Compound	Symmetry	Case	Theory	Result
HfZrTiSi4SbSe	Amm2	-	r2SCAN, harmonic	lowest optical phonon at Γ (negative if imaginary) by r2SCAN 51 cm⁻¹; highest phonon at Γ without the LO shift by r2SCAN 439 cm⁻¹; lowest phonon among the waves that double the cell (negative if imaginary) by r2SCAN 23 cm⁻¹; most imaginary phonon (negative, or 0 if there is none) by r2SCAN 0 cm⁻¹; top of the phonon spectrum by r2SCAN 440 cm⁻¹; mean phonon frequency by r2SCAN 227 cm⁻¹
As₂Cd₂Se₃Sr₄	No. 164	-	r2SCAN+rVV10, harmonic	lowest optical phonon at Γ (negative if imaginary) by r2SCAN 40 cm⁻¹; highest phonon at Γ without the LO shift by r2SCAN 196 cm⁻¹; lowest phonon among the waves that double the cell (negative if imaginary) by r2SCAN 23 cm⁻¹; most imaginary phonon (negative, or 0 if there is none) by r2SCAN 0 cm⁻¹; top of the phonon spectrum by r2SCAN 208 cm⁻¹; mean phonon frequency by r2SCAN 120 cm⁻¹
Hg2Ta2O7	Fd-3m	-	r2SCAN, harmonic	lowest optical phonon at Γ (negative if imaginary) by r2SCAN 43 cm⁻¹; highest phonon at Γ without the LO shift by r2SCAN 904 cm⁻¹; lowest phonon among the waves that double the cell (negative if imaginary) by r2SCAN 41 cm⁻¹; most imaginary phonon (negative, or 0 if there is none) by r2SCAN 0 cm⁻¹; top of the phonon spectrum by r2SCAN 907 cm⁻¹; mean phonon frequency by r2SCAN 302 cm⁻¹
Ca₅O₁₂Pd₇	No. 51	-	r2SCAN, harmonic	lowest optical phonon at Γ (negative if imaginary) by r2SCAN 61 cm⁻¹; highest phonon at Γ without the LO shift by r2SCAN 584 cm⁻¹; lowest phonon among the waves that double the cell (negative if imaginary) by r2SCAN 35 cm⁻¹; most imaginary phonon (negative, or 0 if there is none) by r2SCAN 0 cm⁻¹; top of the phonon spectrum by r2SCAN 584 cm⁻¹; mean phonon frequency by r2SCAN 313 cm⁻¹
Ti5N7	P4/mmm	-	r2SCAN, harmonic	lowest optical phonon at Γ (negative if imaginary) by r2SCAN 99 cm⁻¹; highest phonon at Γ without the LO shift by r2SCAN 2100 cm⁻¹; lowest phonon among the waves that double the cell (negative if imaginary) by r2SCAN 30 cm⁻¹; most imaginary phonon (negative, or 0 if there is none) by r2SCAN 0 cm⁻¹; top of the phonon spectrum by r2SCAN 2102 cm⁻¹; mean phonon frequency by r2SCAN 419 cm⁻¹
La₃N₈Th₂Ti₂	No. 139	-	r2SCAN, harmonic	lowest optical phonon at Γ (negative if imaginary) by r2SCAN 45 cm⁻¹; highest phonon at Γ without the LO shift by r2SCAN 687 cm⁻¹; lowest phonon among the waves that double the cell (negative if imaginary) by r2SCAN -101 cm⁻¹; most imaginary phonon (negative, or 0 if there is none) by r2SCAN -101 cm⁻¹; top of the phonon spectrum by r2SCAN 869 cm⁻¹
BaO₄	No. 166	-	r2SCAN+rVV10, harmonic	lowest optical phonon at Γ (negative if imaginary) by r2SCAN 127 cm⁻¹; highest phonon at Γ without the LO shift by r2SCAN 1219 cm⁻¹; lowest phonon among the waves that double the cell (negative if imaginary) by r2SCAN 39 cm⁻¹; most imaginary phonon (negative, or 0 if there is none) by r2SCAN 0 cm⁻¹; top of the phonon spectrum by r2SCAN 1219 cm⁻¹; mean phonon frequency by r2SCAN 304 cm⁻¹
O₂TlY	No. 166	-	r2SCAN, harmonic	lowest optical phonon at Γ (negative if imaginary) by r2SCAN 26 cm⁻¹; highest phonon at Γ without the LO shift by r2SCAN 470 cm⁻¹; lowest phonon among the waves that double the cell (negative if imaginary) by r2SCAN -42 cm⁻¹; most imaginary phonon (negative, or 0 if there is none) by r2SCAN -42 cm⁻¹; top of the phonon spectrum by r2SCAN 506 cm⁻¹
Au₃Ca₈Si₁₂	No. 38	-	r2SCAN, harmonic	lowest optical phonon at Γ (negative if imaginary) by r2SCAN 67 cm⁻¹; highest phonon at Γ without the LO shift by r2SCAN 480 cm⁻¹; lowest phonon among the waves that double the cell (negative if imaginary) by r2SCAN 49 cm⁻¹; most imaginary phonon (negative, or 0 if there is none) by r2SCAN 0 cm⁻¹; top of the phonon spectrum by r2SCAN 487 cm⁻¹; mean phonon frequency by r2SCAN 211 cm⁻¹
HS₂Ta	No. 160	-	r2SCAN+rVV10, harmonic	lowest optical phonon at Γ (negative if imaginary) by r2SCAN 262 cm⁻¹; highest phonon at Γ without the LO shift by r2SCAN 1468 cm⁻¹; lowest phonon among the waves that double the cell (negative if imaginary) by r2SCAN 23 cm⁻¹; most imaginary phonon (negative, or 0 if there is none) by r2SCAN 0 cm⁻¹; top of the phonon spectrum by r2SCAN 1524 cm⁻¹; mean phonon frequency by r2SCAN 509 cm⁻¹
B₄MnPr	No. 139	-	r2SCAN, harmonic	lowest optical phonon at Γ (negative if imaginary) by r2SCAN 108 cm⁻¹; highest phonon at Γ without the LO shift by r2SCAN 965 cm⁻¹; lowest phonon among the waves that double the cell (negative if imaginary) by r2SCAN 106 cm⁻¹; most imaginary phonon (negative, or 0 if there is none) by r2SCAN 0 cm⁻¹; top of the phonon spectrum by r2SCAN 965 cm⁻¹; mean phonon frequency by r2SCAN 458 cm⁻¹
Cu₂GeO₄Zn	No. 122	-	r2SCAN, harmonic	lowest optical phonon at Γ (negative if imaginary) by r2SCAN 32 cm⁻¹; highest phonon at Γ without the LO shift by r2SCAN 813 cm⁻¹; lowest phonon among the waves that double the cell (negative if imaginary) by r2SCAN 20 cm⁻¹; most imaginary phonon (negative, or 0 if there is none) by r2SCAN 0 cm⁻¹; top of the phonon spectrum by r2SCAN 831 cm⁻¹; mean phonon frequency by r2SCAN 342 cm⁻¹
Ni₅TaTe₂	No. 139	-	r2SCAN+rVV10, harmonic	lowest optical phonon at Γ (negative if imaginary) by r2SCAN 78 cm⁻¹; highest phonon at Γ without the LO shift by r2SCAN 275 cm⁻¹; lowest phonon among the waves that double the cell (negative if imaginary) by r2SCAN 26 cm⁻¹; most imaginary phonon (negative, or 0 if there is none) by r2SCAN 0 cm⁻¹; top of the phonon spectrum by r2SCAN 292 cm⁻¹; mean phonon frequency by r2SCAN 176 cm⁻¹
AcTe₃	No. 63	-	r2SCAN+rVV10, harmonic	lowest optical phonon at Γ (negative if imaginary) by r2SCAN 29 cm⁻¹; highest phonon at Γ without the LO shift by r2SCAN 132 cm⁻¹; lowest phonon among the waves that double the cell (negative if imaginary) by r2SCAN 13 cm⁻¹; most imaginary phonon (negative, or 0 if there is none) by r2SCAN 0 cm⁻¹; top of the phonon spectrum by r2SCAN 136 cm⁻¹; mean phonon frequency by r2SCAN 89 cm⁻¹
Ba2FeO3I	P4/nmm	-	harmonic phonons (r2SCAN+rVV10, with PBEsol+U's Born charges)	lowest optical phonon at Γ (negative if imaginary) by r2SCAN 30 cm⁻¹; highest phonon at Γ without the LO shift by r2SCAN 607 cm⁻¹; lowest phonon among the waves that double the cell (negative if imaginary) by r2SCAN 13 cm⁻¹; most imaginary phonon (negative, or 0 if there is none) by r2SCAN 0 cm⁻¹; top of the phonon spectrum by r2SCAN 643 cm⁻¹; mean phonon frequency by r2SCAN 220 cm⁻¹
BInO₃	No. 190	-	r2SCAN, harmonic	lowest optical phonon at Γ (negative if imaginary) by r2SCAN -79 cm⁻¹; highest phonon at Γ without the LO shift by r2SCAN 1265 cm⁻¹; lowest phonon among the waves that double the cell (negative if imaginary) by r2SCAN -18 cm⁻¹; most imaginary phonon (negative, or 0 if there is none) by r2SCAN -79 cm⁻¹; top of the phonon spectrum by r2SCAN 1395 cm⁻¹
HfAl8C7	R-3m	-	r2SCAN, harmonic	lowest optical phonon at Γ (negative if imaginary) by r2SCAN 73 cm⁻¹; highest phonon at Γ without the LO shift by r2SCAN 880 cm⁻¹; lowest phonon among the waves that double the cell (negative if imaginary) by r2SCAN 37 cm⁻¹; most imaginary phonon (negative, or 0 if there is none) by r2SCAN 0 cm⁻¹; top of the phonon spectrum by r2SCAN 880 cm⁻¹; mean phonon frequency by r2SCAN 458 cm⁻¹
CaMg₇ScSn	No. 123	-	r2SCAN, harmonic	lowest optical phonon at Γ (negative if imaginary) by r2SCAN 31 cm⁻¹; highest phonon at Γ without the LO shift by r2SCAN 249 cm⁻¹; lowest phonon among the waves that double the cell (negative if imaginary) by r2SCAN 19 cm⁻¹; most imaginary phonon (negative, or 0 if there is none) by r2SCAN 0 cm⁻¹; top of the phonon spectrum by r2SCAN 257 cm⁻¹; mean phonon frequency by r2SCAN 161 cm⁻¹
Ru₄Si₃Zn₂	No. 139	-	r2SCAN, harmonic	lowest optical phonon at Γ (negative if imaginary) by r2SCAN 37 cm⁻¹; highest phonon at Γ without the LO shift by r2SCAN 437 cm⁻¹; lowest phonon among the waves that double the cell (negative if imaginary) by r2SCAN -48 cm⁻¹; most imaginary phonon (negative, or 0 if there is none) by r2SCAN -48 cm⁻¹; top of the phonon spectrum by r2SCAN 440 cm⁻¹
KYGeS3	Pnma	-	r2SCAN+rVV10, harmonic	lowest optical phonon at Γ (negative if imaginary) by r2SCAN 24 cm⁻¹; highest phonon at Γ without the LO shift by r2SCAN 314 cm⁻¹; lowest phonon among the waves that double the cell (negative if imaginary) by r2SCAN 15 cm⁻¹; most imaginary phonon (negative, or 0 if there is none) by r2SCAN 0 cm⁻¹; top of the phonon spectrum by r2SCAN 325 cm⁻¹; mean phonon frequency by r2SCAN 176 cm⁻¹
Nb₂O₃	No. 123	-	r2SCAN, harmonic	lowest optical phonon at Γ (negative if imaginary) by r2SCAN -260 cm⁻¹; highest phonon at Γ without the LO shift by r2SCAN 639 cm⁻¹; lowest phonon among the waves that double the cell (negative if imaginary) by r2SCAN -287 cm⁻¹; most imaginary phonon (negative, or 0 if there is none) by r2SCAN -287 cm⁻¹; top of the phonon spectrum by r2SCAN 720 cm⁻¹
Ge₃O₈Pt	No. 113	-	r2SCAN, harmonic	lowest optical phonon at Γ (negative if imaginary) by r2SCAN 114 cm⁻¹; highest phonon at Γ without the LO shift by r2SCAN 863 cm⁻¹; lowest phonon among the waves that double the cell (negative if imaginary) by r2SCAN 54 cm⁻¹; most imaginary phonon (negative, or 0 if there is none) by r2SCAN 0 cm⁻¹; top of the phonon spectrum by r2SCAN 882 cm⁻¹; mean phonon frequency by r2SCAN 445 cm⁻¹
Cd₇STe₆	No. 160	-	r2SCAN, harmonic	lowest optical phonon at Γ (negative if imaginary) by r2SCAN 17 cm⁻¹; highest phonon at Γ without the LO shift by r2SCAN 269 cm⁻¹; lowest phonon among the waves that double the cell (negative if imaginary) by r2SCAN 9 cm⁻¹; most imaginary phonon (negative, or 0 if there is none) by r2SCAN 0 cm⁻¹; top of the phonon spectrum by r2SCAN 276 cm⁻¹; mean phonon frequency by r2SCAN 107 cm⁻¹
GeTi	No. 62	-	r2SCAN, harmonic	lowest optical phonon at Γ (negative if imaginary) by r2SCAN 107 cm⁻¹; highest phonon at Γ without the LO shift by r2SCAN 303 cm⁻¹; lowest phonon among the waves that double the cell (negative if imaginary) by r2SCAN 76 cm⁻¹; most imaginary phonon (negative, or 0 if there is none) by r2SCAN 0 cm⁻¹; top of the phonon spectrum by r2SCAN 307 cm⁻¹; mean phonon frequency by r2SCAN 210 cm⁻¹
Hf₈N₁₆NdSc₇	No. 166	element: Nd	r2SCAN, harmonic	lowest optical phonon at Γ (negative if imaginary) by r2SCAN 88 cm⁻¹; highest phonon at Γ without the LO shift by r2SCAN 660 cm⁻¹; lowest phonon among the waves that double the cell (negative if imaginary) by r2SCAN 62 cm⁻¹; most imaginary phonon (negative, or 0 if there is none) by r2SCAN 0 cm⁻¹; top of the phonon spectrum by r2SCAN 660 cm⁻¹; mean phonon frequency by r2SCAN 344 cm⁻¹
ErPt	P63/mmc	-	r2SCAN, harmonic	lowest optical phonon at Γ (negative if imaginary) by r2SCAN 106 cm⁻¹; highest phonon at Γ without the LO shift by r2SCAN 143 cm⁻¹; lowest phonon among the waves that double the cell (negative if imaginary) by r2SCAN 46 cm⁻¹; most imaginary phonon (negative, or 0 if there is none) by r2SCAN 0 cm⁻¹; top of the phonon spectrum by r2SCAN 160 cm⁻¹; mean phonon frequency by r2SCAN 102 cm⁻¹
NiAs-type MgSe	-	-	r2SCAN, harmonic	lowest optical phonon at Γ (negative if imaginary) by r2SCAN 125 cm⁻¹; highest phonon at Γ without the LO shift by r2SCAN 374 cm⁻¹; lowest phonon among the waves that double the cell (negative if imaginary) by r2SCAN 70 cm⁻¹; most imaginary phonon (negative, or 0 if there is none) by r2SCAN 0 cm⁻¹; top of the phonon spectrum by r2SCAN 374 cm⁻¹; mean phonon frequency by r2SCAN 174 cm⁻¹
Li2ScHfN3	P21/m	-	r2SCAN, harmonic	lowest optical phonon at Γ (negative if imaginary) by r2SCAN 93 cm⁻¹; highest phonon at Γ without the LO shift by r2SCAN 681 cm⁻¹; lowest phonon among the waves that double the cell (negative if imaginary) by r2SCAN 65 cm⁻¹; most imaginary phonon (negative, or 0 if there is none) by r2SCAN 0 cm⁻¹; top of the phonon spectrum by r2SCAN 715 cm⁻¹; mean phonon frequency by r2SCAN 410 cm⁻¹
CsP₂Si₃	No. 12	-	r2SCAN+rVV10, harmonic	lowest optical phonon at Γ (negative if imaginary) by r2SCAN -1 cm⁻¹; highest phonon at Γ without the LO shift by r2SCAN 532 cm⁻¹; lowest phonon among the waves that double the cell (negative if imaginary) by r2SCAN 1 cm⁻¹; top of the phonon spectrum by r2SCAN 532 cm⁻¹
HfLi₂MgO₄	No. 115	-	r2SCAN, harmonic	lowest optical phonon at Γ (negative if imaginary) by r2SCAN 87 cm⁻¹; highest phonon at Γ without the LO shift by r2SCAN 694 cm⁻¹; lowest phonon among the waves that double the cell (negative if imaginary) by r2SCAN 61 cm⁻¹; most imaginary phonon (negative, or 0 if there is none) by r2SCAN 0 cm⁻¹; top of the phonon spectrum by r2SCAN 804 cm⁻¹; mean phonon frequency by r2SCAN 365 cm⁻¹
N₂WZn	No. 186	-	r2SCAN, harmonic	lowest optical phonon at Γ (negative if imaginary) by r2SCAN 50 cm⁻¹; highest phonon at Γ without the LO shift by r2SCAN 873 cm⁻¹; lowest phonon among the waves that double the cell (negative if imaginary) by r2SCAN 35 cm⁻¹; most imaginary phonon (negative, or 0 if there is none) by r2SCAN 0 cm⁻¹; top of the phonon spectrum by r2SCAN 873 cm⁻¹; mean phonon frequency by r2SCAN 395 cm⁻¹
B1 CaPo	-	-	r2SCAN, harmonic	lowest optical phonon at Γ (negative if imaginary) by r2SCAN 143 cm⁻¹; highest phonon at Γ without the LO shift by r2SCAN 143 cm⁻¹; lowest phonon among the waves that double the cell (negative if imaginary) by r2SCAN 42 cm⁻¹; most imaginary phonon (negative, or 0 if there is none) by r2SCAN 0 cm⁻¹; top of the phonon spectrum by r2SCAN 210 cm⁻¹; mean phonon frequency by r2SCAN 106 cm⁻¹